Simulation summary

Within PBEsol, Ba3B2Ti3O12 (P-62m) (+1.6% biaxial strain in the (0001) plane, other dimensions held) is found to have a lowest optical phonon at the zone centre (negative if imaginary) of -135.6 cm⁻¹, a mean electronic relative permittivity of 5.031, a long-wavelength refractive index (mean over directions) of 2.243 and a birefringence (extraordinary less ordinary index) of 0.186.

Within HSE06, AlRhPt2 (P4/mmm, no. 123) is found to have a lowest optical phonon at the zone centre (negative if imaginary) of 96.94 cm⁻¹.

Within r2SCAN, Pt2Ti3Si (P4/mmm, no. 123) (on the lattice of Ti3Pt2Ga) is found to have a lowest optical phonon at the zone centre (negative if imaginary) of 61.68 cm⁻¹.

Within PBEsol+D3, Ba2AgAs (Fm-3m) is found to have a lowest optical phonon at the zone centre (negative if imaginary) of 78.59 cm⁻¹.

InScEr2O (P4/mmm, no. 123) was studied in SevenNet-l3i5 (machine-learned potential), where its lowest optical phonon at the zone centre (negative if imaginary) equals -122.2 cm⁻¹.

Within PET-OMAD-S (machine-learned potential), AgCaSb (P6_3mc, no. 186) is found to have a lowest optical phonon at the zone centre (negative if imaginary) of 71.10 cm⁻¹.

Within HSE06, LiPt5 (P4/mmm, no. 123) is found to have a lowest optical phonon at the zone centre (negative if imaginary) of 40.48 cm⁻¹.

ScAgSe2 (R3m) (+3% uniaxial strain along [0001], other dimensions held) was studied in PBEsol, where its lowest optical phonon at the zone centre (negative if imaginary) equals 51.78 cm⁻¹.

W3Nb2Al (P4/mmm, no. 123) was studied in HISS, where its lowest optical phonon at the zone centre (negative if imaginary) equals 86.32 cm⁻¹.

Zn4Cd2S5Se (R3m, no. 160) was studied in r2SCAN, where its lowest optical phonon at the zone centre (negative if imaginary) equals 28.93 cm⁻¹.

K3FrF4 (Cmmm, no. 65) was studied in HISS+SOC, where its lowest optical phonon at the zone centre (negative if imaginary) equals 54.55 cm⁻¹.

Within HSE06, D022 Al3Ti (I4/mmm, no. 139) is found to have a lowest optical phonon at the zone centre (negative if imaginary) of 207.9 cm⁻¹.

Pd7V (I4/mmm, no. 139) was studied in GFN1-xTB (tight binding), where its lowest optical phonon at the zone centre (negative if imaginary) equals 84.90 cm⁻¹.

Pd5Ti3 (P4/mmm, no. 123) (+1.6% biaxial strain in the (110) plane) was studied in PET-MAD-S 1.6 (machine-learned potential), where its lowest optical phonon at the zone centre (negative if imaginary) equals 56.96 cm⁻¹.

PtS2Cl6 (P-1, no. 2) (at 8 GPa) was studied in HSE06+D3(BJ), where its lowest optical phonon at the zone centre (negative if imaginary) equals 79.16 cm⁻¹.

bilayer nickelate Ni2La3O6 was studied in PBEsol, where its lowest optical phonon at the zone centre (negative if imaginary) equals 63.16 cm⁻¹.